Computed values

Calculations on the reaction O-H* + O-AlCl2* → (O)2AlCl* + HCl (later ligand exchange; following O-H* + AlCl3 → O-AlCl2* + HCl; the grafted Al is bonded to one O and two OH of the surface) on a-Ta$_2$O$_5$ with 4.7 OH/nm² (1.27 nm² simulation cell) with r2SCAN+rVV10 (remark: one patch of a glass that a learned potential made) yield a q$_{Bader}$ of the reacting Al atom at the TS of 2.55 e and a q$_{Bader}$ of the reacting Cl atom at the TS of -0.50 e.
Calculations on the ligand transfer F* + NbCl5 → Cl* + NbFCl4, which hands Cl to a top Al atom (originally bonded to 2 O and 2 F) on amorphous Al$_2$O$_3$ (7.2 F nm⁻²) (in-plane supercell area: 1.11 nm2) with r2SCAN+rVV10 (remark: one patch of a glass that a learned potential made; the surface is metastable, as it has a lower form) yield a net Bader charge on the reacting Al atom at the saddle point of 2.58 e, a net Bader charge on the reacting F atom at the saddle point of -0.74 e, a net Bader charge on the reacting Nb atom at the saddle point of 2.54 e and a net Bader charge on the reacting Cl atom at the saddle point of -0.81 e.